amorphous In-Ga-Zn oxide (In:Ga:Zn = 1:4:1), O atom (neighbours Ga at 1.93 Å (which has 5 O), Ga at 1.96 Å (3 O), In at 2.19 Å (5 O); 2.74 Å from the defect) at an O vacancy holding two H (charge +1; as H2; the missing O was bonded to 3 Ga; nearest metals Ga at 1.9 Å, Ga at 2.4 Å, Ga at 2.8 Å, Ga at 3.0 Å and Ga at 3.2 Å) | HSE06 on r2SCAN geometries (remark: not checked against measurements; a learned potential made the glass; this form is never the stable one in HSE06) | isotropic hyperfine interaction constant of the ¹⁷O nucleus -70.3 MHz | principal ¹⁷O hyperfine coupling constant of smallest magnitude -60.1 MHz | intermediate-magnitude ¹⁷O A-tensor principal component -60.5 MHz | principal ¹⁷O HFCC (largest in magnitude) -90.2 MHz
gaseous CoI3⁻, quartet, anion of: cobalt triiodide | ωB97X-D3(BJ) | Co(center)–I(ligand) distance 2.531 Å | iodine–cobalt–iodine angle 120 degrees
clean (110) surface of molybdenum, surface Mo atom (bonded to 10 Mo, and to Cl of the adsorbate; 0.1 Å above the adsorbate-free surface's top heavy atom) beside intact adsorbed HCl, adsorbed at an areal density of 0.89/nm² | r2SCAN on r2SCAN+rVV10 geometries (remark: at best metastable, as a reacted form is lower) | ground-state partial charge on Mo from Bader analysis 0.07 e | Bader charge on Mo in the core-hole state, including the charge of the hole -0.35 e
theta-phase CuAl2, (101)[010] symmetric tilt GB, W on Al site, lowest-energy site, one solute atom per 0.92 nm² | r2SCAN meta-GGA (remark: a lower structure of the clean boundary exists) | minimum W-Al distance from the solute 2.62 Å | minimum W-Cu distance from the solute 2.78 Å | Bader charge on the W solute atom -1.39 e | Voronoi volume of the W solute 16.1 Å³
the gas-phase reaction Ti(NMe2)4 + H2 → TiH(NMe2)3 + HNMe2 | ωB97M(2)//PBE0-D3(BJ) (remark: not checked against measurements) | enthalpy of activation at 298 K (one step, relative to separated reactants) 109.1 kJ/mol
NH2/H-terminated AlN(10-10) (one NH2 on each surface Al, one H on each surface N), band of the C-H stretch of CH2 bonded to C and N (the 2nd highest in wavenumber of 3 such; one mode per cell) at the reacting site after the step N-H* + Hf(NEtMe)4 → N-Hf(NEtMe)3* + HNEtMe, supercell cross-section 0.9 nm² | rev-vdW-DF2 (remark: the product may have lower forms) | harmonic frequency 2898 1/cm
amorphous SiO2 surface bearing 4.1 OH per square nanometre, etch step (*O)3Si(OH) + HF(g) + H2O(g) → (*O)2SiF(OH) + *OH + H2O(g) (HF breaking the Si-O back bond, with H2O as the proton's relay), Si site, starting Si-O bonds (Å): 1.59, 1.61, 1.64, 1.65, cell 1.45 nm² | r2SCAN+rVV10 (remark: not checked against measurements; one patch of a glass that a learned potential made; one site of one small amorphous model; the surface is metastable, as it has a lower form) | combined adsorption energy of the two reactant molecules before reaction (negative = exothermic) -1.41 eV | energy change of reaction, separated reactants to products after desorption -1.13 eV | overall reaction energy at the most favorable site found, separated reactants to separated products -1.44 eV | E(adsorbed products) − E(separated reactants) -1.92 eV
sphalerite zinc(II) selenide, As_Se defect | r2SCAN with HSE06 band edges (remark: a further charge may be stable; this method missed its lab check) | maximum stable charge state, q_max 0.00 e | q_min (lowest stable charge state) -1 e